Computed values

compound	case	theory	remark	E_seg,FS (interstitial site in bulk MoSi₂, solute on the MoSi₂ fracture surface, negative if favourable) [eV]
interstitial B at the coincidence interface of tetragonal MoSi2(110) with O-terminated α-quartz SiO2(0001)	solute coverage 1 atom per 1.59 nm², 9:7 coincidence cell, 19° rotation, SiO₂ strained 4.4% and 4%	r²SCAN	not checked against measurements; an idealized interface, with no sites tried inside the SiO2; the partner has distorted; the conductor would break within itself first; the fracture surfaces are metastable; the bare oxygen-rich face may have a lower form	-2.52